When MnO₆Ta₂ (C2/m, monoclinic) (fixed MnV₂O₆ cell) is calculated with r2SCAN+rVV10, the total magnetic moment per atom is 0.56 μB/atom. When Pd₂PtSn (P4/mmm, tetragonal) (-3% biaxial strain parallel to (001)) is calculated with HISS, the calculated VBM–CBM gap is 0.00 eV. We ran rev-vdW-DF2 on Br₄Li₂Pb (C2/m, monoclinic) and found that its formation energy is -1.48 eV/atom. When F₆K₂LuNa (I4/m, tetragonal) is calculated with r2SCAN, the V/N is 15.9 Å^3/atom. When MgSe₃Te₂Zn₄ (Cm, monoclinic) is calculated with PBEsol+D3, the calculated smallest valence-to-conduction band gap at the same k-point is 1.289 eV. We ran r2SCAN on chalcopyrite MgSiN2 (I-42d) (+4.5% uniaxial strain along [110]) and found that its lattice parameter a is 4.707 Å, its c lattice constant is 7.681 Å, its ρ is 3.140 g/cm³, its average distance from each atom to its closest neighbor is 1.839 Å, its min. Si–1NN distance is 1.749 Å and its longest Si bond length in the first coordination shell is 1.757 Å. As measured, unstrained MgSiN2 (Pna21) has a density of 3140 kg/m³ (ceramic, 300 K). When CoIrMgZr (F-43m, cubic) (+1.5% biaxial strain parallel to (110)) is calculated with HSE12, the DOS near E_F (about ±0.2 eV) is 0.055 states/eV per atom, the E(ε) − E(0) is 7.626 meV per atom and the average of the two in-plane principal stresses (tension taken as positive) is 5.154 GPa. We ran optB88-vdW+U on Hg4MgZnSe4Te2 (C222) (remark: doubtful: it includes the strain energy of another functional's geometry) and found that its mixing energy relative to Hg₂ZnSe₂Te and Hg₂MgSe₂Te in the I-4m2 structure is -0.985 meV per atom. When Ge₄PbSi₃ (R3m, rhombohedral) (-1.5% biaxial strain parallel to (0001)) is calculated with rev-vdW-DF2, the DOS near E_F (about ±0.2 eV) is 0.162 states/eV per atom, the E(ε) − E(0) is 4.830 meV per atom and the average of the two in-plane principal stresses (tension taken as positive) is -1.922 GPa. We ran PBEsol on Hg6S4SeTe (P3m1) and found that its G_H is 14.33 GPa, its E_Hill is 39.49 GPa, its elastic constant C11 is 74.26 GPa, its elastic constant C12 is 47.21 GPa, its elastic constant C13 is 38.60 GPa and its elastic constant C33 is 87.19 GPa. When Cs2Al2N2S (C2/m) is calculated with r2SCAN, the lowest q = 0 optical phonon frequency ν_opt (minus sign if imaginary) is 49.48 cm^-1, the mean high-frequency relative permittivity is 4.498 and the orientationally averaged refractive index in the long-wavelength limit is 2.121. We ran EAM (force field) on Ag₂Au (I4/mmm, tetragonal) (+3% biaxial strain parallel to (001)) and found that its E(ε) − E(0) is 7.416 meV per atom and its average of the two in-plane principal stresses (tension taken as positive) is 2.102 GPa. We ran PBEsol on Cd₄SSeTe₂ (P-42m, tetragonal) and found that its hole conductivity effective mass (directional harmonic mean) is 0.136 m₀, its G_H is 14.73 GPa, its E_Hill is 40.09 GPa, its elastic constant C11 is 60.44 GPa and its elastic constant C12 is 42.33 GPa. We ran r2SCAN+D3(BJ) on AlNZr₆ (R-3, rhombohedral) and found that its DOS near E_F (about ±0.2 eV) is 0.840 states/eV per atom. When ZrMg5 (P2/m) is calculated with optB86b-vdW, the V/N is 22.0 Å^3/atom. We ran r2SCAN on Co₆MoNb (P4/mmm, tetragonal) and found that its DOS near E_F (about ±0.2 eV) is 0.858 states/eV per atom, its near-E_F spin polarization is -53.04 % and its maximum local spin moment is 1.644 μB. When rock-salt CTi (Fm-3m, cubic) (uniaxial [110] strain of +0.5%) is calculated with MEAM (force field), the lowest q = 0 optical phonon frequency ν_opt (minus sign if imaginary) is 691.2 cm^-1. When BGeTa₂ (P6₃/mmc, hexagonal) is calculated with HISS+SOC, the calculated VBM–CBM gap is 0.00 eV. When CsKCa2Sb2 (P4mm) is calculated with PBEsol, the V/N is 40.0 Å^3/atom. When wurtzite BN (uniaxial [1-100] strain of +1.2%) is calculated with r2SCAN, the calculated VBM–CBM gap is 5.71 eV. In the lab, unstrained BN (phase not stated) shows a band gap of 6.4 eV (300 K, indirect). We ran r2SCAN on Ga4BAs5 (I-4m2) (+2% uniaxial strain along [100]) (remark: without LO-TO splitting) and found that its maximum zone-center phonon frequency (no LO-TO splitting) is 570 cm^-1. We ran LDA on CHfOZr (P4/mmm, tetragonal) and found that its elastic constant C13 is 95.55 GPa, its elastic constant C33 is 618.2 GPa, its elastic constant C44 is 105.5 GPa, its Poisson's ratio (Hill) is 0.268, its longitudinal wave speed c_L in a polycrystal is 6.539 km/s and its transverse acoustic velocity v_T in polycrystalline form is 3.682 km/s. When MgZrPd2 (Fm-3m) is calculated with BEEF-vdW, the DOS near E_F (about ±0.2 eV) is 0.699 states/eV per atom and the average v_F is 4.804 10⁵ m/s. When Li₃PSSe₃ (Cm, monoclinic) is calculated with PET-OMat-S (machine-learned potential), the lowest q = 0 optical phonon frequency ν_opt (minus sign if imaginary) is 59.79 cm^-1.